First-principles data

Task: estimate the LAK result for Li<sub>2</sub>CSe<sub>3</sub> (P6<sub>3</sub>/mcm).
Answer: density of states within about 0.4 eV of the Fermi level 0.097 states/eV per atom

Q: What does r2SCAN meta-GGA give for Li<sub>2</sub>HfVO<sub>4</sub> (P4/mmm)?
A: The density of states within about 0.4 eV of the Fermi level is 0.180 states/eV per atom, the spin polarisation near the Fermi level is 52.77 % and the largest spin moment on one atom is 2.179 μB.

Task: estimate the rev-vdW-DF2 result for neutral V<sub>Se</sub> in W<sub>2</sub>SeTe<sub>3</sub> (P3m1) (24 atoms per supercell).
Answer: mean outward shift of the defect site's first shell of neighbours -0.096 Å and largest shift of a host atom 0.116 Å

Q: What does GW (G0W0 from PBE) give for Ge<sub>4</sub>S<sub>2</sub>TeSe (Pm)?
A: The theoretical band gap is 1.07 eV.